Computed values

formula  space group  theory  bulk modulus [GPa]
HfTi₂C₂N  No. 107  SevenNet-l3i5 (machine-learned potential)  237
Sc2Zr2Fe2Si3Ge  Cm  MACE-MPA-0 (machine-learned potential)  129
V₄W₃  No. 139  PET-OMAD-S (machine-learned potential)  219
LaRh₂CoGa₄  No. 166  PBEsol  124
Y3PtZn2  P-3m1  PBEsol  85
Sc2RhPd  P4/mmm  PBEsol  136
FeCo3Pt4Ni6  Pm  EAM (force field)  179
Cu2InAlTe4  I-42m  r2SCAN  53